Computed values

Y2Zn3Al (Imm2) / r2SCAN / field gradient Vzz (Al): 2.73 ×10²¹ V/m² / field gradient's asymmetry (Al): 0.25 / quadrupole coupling size (Al): 9.66 MHz / highest NQR line (Al): 2.86 MHz
Mn2Ti3Nb(PO4)6 (R3) / r2SCAN+U / field gradient Vzz (Nb): -2.10 ×10²¹ V/m² / field gradient's asymmetry (Nb): 0.00 / quadrupole coupling size (Nb): 16.2 MHz / highest NQR line (Nb): 2.71 MHz
LaCu2Ga (R-3m) / r2SCAN / field gradient Vzz (La): -8.37 ×10²¹ V/m² / field gradient's asymmetry (La): 0.00 / quadrupole coupling size (La): 41.7 MHz / highest NQR line (La): 8.93 MHz / field gradient Vzz (Cu): 6.57 ×10²¹ V/m² / field gradient's asymmetry (Cu): 0.00
Nb2V3B6 (Cmmm) / r2SCAN / field gradient Vzz (Nb): -1.44 ×10²¹ V/m² / field gradient's asymmetry (Nb): 0.49 / quadrupole coupling size (Nb): 11.1 MHz / highest NQR line (Nb): 1.82 MHz
YbAl2Cl8 (I4_1/acd) / r2SCAN+rVV10 / field gradient Vzz (Yb): 9.72 ×10²¹ V/m² / field gradient's asymmetry (Yb): 0.00 / field gradient Vzz (Al): -1.06 ×10²¹ V/m² / field gradient's asymmetry (Al): 0.50 / quadrupole coupling size (Al): 3.75 MHz / highest NQR line (Al): 1.08 MHz
Rh2VGe (I4/mmm) / r2SCAN / field gradient Vzz (Ge): 1.59 ×10²¹ V/m² / field gradient's asymmetry (Ge): 0.81 / quadrupole coupling size (Ge): 7.53 MHz / highest NQR line (Ge): 1.18 MHz
CaScAg4 (Cmmm) / r2SCAN / field gradient Vzz (Ca): 1.03 ×10²¹ V/m² / field gradient's asymmetry (Ca): 0.00 / quadrupole coupling size (Ca): 1.02 MHz / highest NQR line (Ca): 0.219 MHz / field gradient Vzz (Sc): -0.14 ×10²¹ V/m² / field gradient's asymmetry (Sc): 0.79
CrRh3Ga2 (Cmmm) / r2SCAN / field gradient Vzz (Cr): -1.45 ×10²¹ V/m² / field gradient's asymmetry (Cr): 0.65 / quadrupole coupling size (Cr): 5.24 MHz / highest NQR line (Cr): 2.80 MHz